Computed values

PBEsol gives a Ca-on-K substitution (Ca(K)) in a sheet of KOsOCl4 (1 out of 4) a D(E) averaged from about 0.4 eV below to about 0.4 eV above E_F of 0.552 states/eV per atom, a spin polarisation in the vicinity of the Fermi level of -14.96 % and a largest local magnetic moment (spin contribution) of 0.174 Bohr magnetons.
SG4 gives Sr2Hg3Al (P-6m2, no. 187) a D(E) averaged from about 0.4 eV below to about 0.4 eV above E_F of 0.524 states/eV per atom.
SOGGA predicts that In2HgTe2 (P-1, no. 2) has a D(E) averaged from about 0.4 eV below to about 0.4 eV above E_F of 0.357 states/eV per atom.
r²SCAN predicts that a Hf-on-Zr substitution (Hf(Zr)) in ZrGa2 (Cmmm, no. 65) (8.33% Hf-doped) (remark: doubtful: the k-mesh, or the interpolation on it, may be too coarse) has a D(E) averaged from about 0.4 eV below to about 0.4 eV above E_F of 0.335 states/eV per atom.
LDA predicts that a Ta-on-Mo substitution (Ta(Mo)) in MoPd6Al (P4/mmm, no. 123) (1 out of 4) has a D(E) averaged from about 0.4 eV below to about 0.4 eV above E_F of 0.642 states/eV per atom, a spin polarisation in the vicinity of the Fermi level of 11.02 %, a net magnetic moment of the simulation cell (spin only) of 1.968 Bohr magnetons and a largest local magnetic moment (spin contribution) of 0.670 Bohr magnetons.
r²SCAN predicts that a Pd-on-Rh substitution (Pd(Rh)) in CrFeRh4Ga2 (P4/mmm, no. 123) (1 out of 16) has a D(E) averaged from about 0.4 eV below to about 0.4 eV above E_F of 0.516 states/eV per atom, a spin polarisation in the vicinity of the Fermi level of 26.67 %, a net magnetic moment of the simulation cell (spin only) of 32.6 Bohr magnetons and a largest local magnetic moment (spin contribution) of 3.451 Bohr magnetons.
r2SCAN+SOC predicts that a Cd-on-Zn substitution (Cd(Zn)) (site 3 of 3) in Zn7Al (P-6m2, no. 187) (1 out of 21) has a D(E) averaged from about 0.4 eV below to about 0.4 eV above E_F of 0.205 states/eV per atom.
PBEsol predicts that a neutral Ag vacancy (V(Ag)) in La5Ag2Zn (I4/mcm, no. 140) (32-atom simulation cell) has a D(E) averaged from about 0.4 eV below to about 0.4 eV above E_F of 1.207 states/eV per atom.
r²SCAN predicts that La2Pd3InGa4 (C222) has a D(E) averaged from about 0.4 eV below to about 0.4 eV above E_F of 0.535 states/eV per atom.
HSE06 gives O substituting for N (site 4 of 7) in HfZr2Ti4N7 (R3m) (4.76% O) a D(E) averaged from about 0.4 eV below to about 0.4 eV above E_F of 0.284 states/eV per atom.
r²SCAN gives a neutral Y vacancy (V(Y)) in YPt3Ga4 (P4/mmm, no. 123) (32-atom simulation cell) a D(E) averaged from about 0.4 eV below to about 0.4 eV above E_F of 0.445 states/eV per atom.
HSE06 predicts that Pt3O4 (Pm-3n) has a D(E) averaged from about 0.4 eV below to about 0.4 eV above E_F of 0.336 states/eV per atom.
r²SCAN predicts that YB2C (Pbam, no. 55) has a D(E) averaged from about 0.4 eV below to about 0.4 eV above E_F of 0.193 states/eV per atom.
HSE06 predicts that a Ga-on-Si substitution (Ga(Si)) (next to 6 Hf and 2 Si) in C49 hafnium disilicide (5% Ga-doped) has a D(E) averaged from about 0.4 eV below to about 0.4 eV above E_F of 0.181 states/eV per atom.
r2SCAN+rVV10 gives a neutral S vacancy (next to 3 W) in TaWS2Se2 (R3m) (24-atom cell) a D(E) averaged from about 0.4 eV below to about 0.4 eV above E_F of 0.368 states/eV per atom.
r2SCAN+SOC gives a Ca-on-Mg substitution (Ca(Mg)) in MgRh2Pt (P4/mmm, no. 123) (1 out of 8) a D(E) averaged from about 0.4 eV below to about 0.4 eV above E_F of 0.794 states/eV per atom.
MS-B86bl predicts that a Bi-on-Sb substitution (Bi(Sb)) (4-fold site) in Ba2Cu4GeSb3 (C222, no. 21) (1 out of 9) has a D(E) averaged from about 0.4 eV below to about 0.4 eV above E_F of 0.348 states/eV per atom.
r2SCAN+D3(BJ)-ATM predicts that Magnéli phase Ti5O9 has a D(E) averaged from about 0.4 eV below to about 0.4 eV above E_F of 0.415 states/eV per atom, a spin polarisation in the vicinity of the Fermi level of 58.70 % and a largest local magnetic moment (spin contribution) of 0.452 Bohr magnetons.
MS-PBEl predicts that AuCu3-type uranium trialuminide has a D(E) averaged from about 0.4 eV below to about 0.4 eV above E_F of 1.290 states/eV per atom and a largest local magnetic moment (spin contribution) of 2.147 Bohr magnetons.
HSE06 gives La6RuNi4Al3Sn (P-6m2, no. 187) a D(E) averaged from about 0.4 eV below to about 0.4 eV above E_F of 0.562 states/eV per atom.
HSE06 gives a Ge-on-S substitution (Ge(S)) in famatinite Cu3SbS4 (I-42m, no. 121) (1 out of 16) a D(E) averaged from about 0.4 eV below to about 0.4 eV above E_F of 0.117 states/eV per atom.
HSE06 gives a Na-on-Y substitution (Na(Y)) (15-fold site) in Y5Si3 (P6_3/mcm, no. 193) (1 out of 20) a D(E) averaged from about 0.4 eV below to about 0.4 eV above E_F of 0.422 states/eV per atom.
r²SCAN gives Zr2Ti2As4TeSe3 (C2, no. 5) a D(E) averaged from about 0.4 eV below to about 0.4 eV above E_F of 0.233 states/eV per atom and an enthalpy of mixing ΔH_mix from the Imm2 end members ZrTiAs2Te2 and ZrTiAs2Se2 of 15.91 meV per atom.
MN15-L predicts that Cr2NiB2 (P4/mbm, no. 127) has a D(E) averaged from about 0.4 eV below to about 0.4 eV above E_F of 0.670 states/eV per atom.